* Sc (space group Im-3m): GGA-PBEsol ρ 3.127 g/cc, nearest-neighbor distance averaged over all atoms 3.142 angstrom, lattice constant a 3.628 angstrom, minimum nearest-neighbour distance for Sc 3.142 angstrom [lab value: a = 3.752 Å (β, bcc, 1623 K); Sc (hexagonal close packed, P63/mmc): density = 2.989 g/cm³ (298 K)]
* Li4NiPdAs4 (space group C2/m), -0.5% biaxial strain in the (001) plane: GGA-PBEsol lattice constant a 12.52 angstrom, b-axis length 5.338 angstrom, c-axis lattice parameter 5.063 angstrom, ρ 4.836 g/cc, nearest-neighbor distance averaged over all atoms 2.510 angstrom, minimum distance from Ni to its nearest neighbors 2.367 angstrom
* bcc Ta, uniaxial strain ε = +1.6% along [110]: r²SCAN ρ 16.51 g/cc, nearest-neighbor distance averaged over all atoms 2.851 angstrom, minimum distance from Ta to its nearest neighbors 2.851 angstrom, maximum first-shell Ta–neighbour separation r_max 2.890 angstrom, mean transverse strain ε_trans -0.514 % [lab value: unstrained Ta (bcc, Im-3m): density = 16.65 g/cm³]
* PtTiS4 (space group P2/m): TASK (remark: doubtful) electron effective mass m* 0.51 m_0